First-principles data

- Hf3Si2 in P4/mbm, Pb substituting for Hf (6-fold site), 1 in 18: PET-OMat-S (machine-learned potential) substitution energy 3.41 eV
- Ti2CrZn in No. 123, (1 1 0) surface, 4.3 Å film: GGA-PBEsol surface energy 2.14 J/m2
- V3Ga2 in No. 127: PET-OMat-S (machine-learned potential) energy of formation -0.11 eV/atom
- TiSi2C3 in P3m1, neutral Si-on-C antisite (next to 4 Si), 54-atom cell: r²SCAN mean outward shift of the defect site's first shell of neighbours 0.291 Å, largest shift of a host atom 0.369 Å
- Sc4Ag2ZnAl in No. 166, point defect Ag_Sc^× (14-fold site), 32-atom cell: r2SCAN+SOC density of states within about 0.4 eV of the Fermi level 0.731 states/eV per atom
- InMnF3 in No. 40, (1 0 0) surface, 8.1 Å film: optB88-vdW (remark: not the ground state) largest spin moment on one atom 4.595 μB
- BaSr2FeO5, (010) film, about 12 Å thick (on the ordered crystal's own axes): GGA-PBEsol net moment 0.44 μB/atom
- ordered SnS1.6Se0.4 in No. 164, point defect Bi_Sn (site 1 of 3), 1 in 15: r2SCAN+D3(BJ) substitution energy 1.38 eV
- ordered GaTe0.5S0.5 in No. 8, point defect V_Ga^× (site 1 of 6), 36-atom cell, from the pure elements: r2SCAN+D3(BJ) defect formation energy 2.63 eV
- La5Ir2 in No. 15, (0 0 1) surface, 10.9 Å film: MS1 work function 2.83 eV
- Mn2Pt3Ni5 in No. 123: GGA-PBEsol density of states within about 0.4 eV of the Fermi level 1.339 states/eV per atom, spin polarisation near the Fermi level -8.05 %, shear modulus (Hill average) 73.85 GPa, Young's modulus (Hill average) 197.8 GPa, elastic constant C11 345.3 GPa, elastic constant C12 114.7 GPa
- PdAl2 in No. 225, point defect Mn_Al, 1 in 32: r2SCAN+rVV10 spin polarisation near the Fermi level -0.78 %, net spin moment of the cell 4.214 μB, largest spin moment on one atom 4.176 μB